rubidium mercury indium selenide (RbHg₂InSe₄) (space group I222), at the lattice parameters of CsHg₂InSe₄
functional: r2SCAN meta-GGA
remark: without LO-TO splitting
highest-frequency Γ mode without LO–TO splitting: 242 cm-1

In₄LaY intermetallic (space group F-43m)
functional: r²SCAN+SOC
density of states within about 0.2 eV of the Fermi energy: 0.494 states/eV per atom

AlBP₂ (space group P-4m2), under uniaxial strain of -1.5% in the [110] direction, other dimensions fixed
functional: mTASK
computed band gap: 1.3 eV

CaTlInBr4 (space group Cm)
functional: DFT-LDA
conduction-band effective mass: 0.53 m_0

zirconium manganese oxide (ZrMn₂O₆) (space group P-31m)
functional: r2SCAN meta-GGA
remark: not the ground state; doubtful
conduction-band effective mass: 1.16 m_0

zirconium titanium silver nitride (ZrTi₂AgN) (space group P4/mmm), +1% [110] uniaxial strain
functional: DFT-LDA
density of states within about 0.2 eV of the Fermi energy: 0.906 states/eV per atom
energy relative to the unstrained structure: 1.080 meV per atom
axial stress under uniaxial loading (tensile positive): 2.340 GPa

Nb2Ga3Pd3 (space group C222)
functional: r2SCAN meta-GGA
density of states within about 0.4 eV of the Fermi energy: 0.711 states/eV per atom
maximum zone-centre vibrational frequency of the computational cell: 230.4 cm-1

C₅Sn₃ (space group R3m)
functional: N12
computed band gap: 0.0 eV

Mn₃Cu intermetallic (space group Pm-3m), at the lattice parameters of Mn₃Pt
functional: HSE06 hybrid DFT
density of states within about 0.2 eV of the Fermi energy: 0.233 states/eV per atom
spin polarization P close to the Fermi level: -34.01 %
maximum local spin moment: 3.919 μ_B

Pb₃Sn₃S₂Se₄ (space group P-3m1), +1.5% [1-100] uniaxial strain
functional: SG4
lowest optical phonon frequency at Γ (imaginary shown as negative): 32.63 cm-1

cobalt tantalum silicide (Co₂TaSi₃) (space group P-4m2)
functional: HSE06 hybrid DFT
incompressibility: 203 GPa

TaVNi₆ intermetallic (space group Cmmm), +3% [100] uniaxial strain
functional: DFT (PBEsol)
density of states within about 0.2 eV of the Fermi energy: 0.566 states/eV per atom
energy relative to the unstrained structure: 9.187 meV per atom
axial stress under uniaxial loading (tensile positive): 8.332 GPa

potassium sodium mercury arsenide (K₂Na₂HgAs₂) (space group R-3m)
functional: DD-r²SCANH
computed minimum direct band gap: 1.908 eV

scandium aluminum nitride (Sc₂AlN₃) (space group C2/m)
functional: GW (G0W0@PBE)
computed band gap: 1.3 eV

manganese nitride (Mn₆N) (space group P-31m), -1.6% equibiaxial strain in (0001)
functional: r2SCAN meta-GGA
density of states within about 0.2 eV of the Fermi energy: 1.010 states/eV per atom
energy relative to the unstrained structure: 8.726 meV per atom
average in-plane stress (tensile positive): -9.093 GPa

Mg2SeTe (space group R-3m), +1% uniaxial strain along [1-100], other dimensions held
functional: LAK
energy relative to the unstrained structure: 0.760 meV per atom
axial stress under uniaxial loading (tensile positive): 1.036 GPa